BaSrHfZrO6 in F-43m by r2SCAN+rVV10 => ρ 6.85 g/cm^3, ΔE vs. competing phases 27 meV per atom, crystal binding energy relative to isolated atoms 7.06 eV per atom
PrVO3 in P21/c by r2SCAN+U => modulus of rigidity 78 GPa, elastic modulus 206 GPa
PdZn$_{3}$ in I4/mmm, tetragonal by DFT (r2SCAN) => atomic volume 13.9 A^3/atom
La$_{3}$Cu$_{3}$Bi$_{4}$ in I-43d, cubic by DFT (r2SCAN) => largest squared coupling factor of the longitudinal thickness mode 0.483 %, highest longitudinal piezoelectric charge constant 4.7 pC/N, highest longitudinal piezoelectric stress constant 0.41 C/m², largest thin-film transverse piezoelectric coefficient e31,f 0.38 C/m², maximum longitudinal piezoelectric voltage coefficient 16.7 mV m/N, (e$_{31}$,f²/ε)_max 0.5 GPa
tetragonal TmFe2Si2 in I4/mmm by r2SCAN+DMFT at 600 K with a fixed double counting (remark: 4f levels left out) => visible light transmittance of a 10 nm metal film (DMFT) 28 %, band gap in the paramagnetic state (DMFT optics) 0.0 eV, conductivity spectral weight from 0 to 0.5 eV in DMFT, normalised to its band-theory value 75 %, DMFT absorption coefficient at 5000 nm 28.6 per μm, DMFT reflectance at 5000 nm 85 %, DMFT solar absorptance of a flat surface 45.6 %
MgCdZn$_{2}$Se$_{4}$ in I-4, tetragonal by r2SCAN+rVV10 => modulus of rigidity 21 GPa, elastic modulus 57 GPa
KInAl$_{2}$Te$_{4}$ in I422, tetragonal by hybrid DFT (HSE06) => computed E$_{g}$^dir 2.69 eV, ρ 4.70 g/cm^3, ΔE vs. competing phases 11 meV per atom
Ca$_{3}$PbSe$_{4}$ in Pmmm, orthorhombic by DFT (r2SCAN) => modulus of rigidity 33 GPa, elastic modulus 82 GPa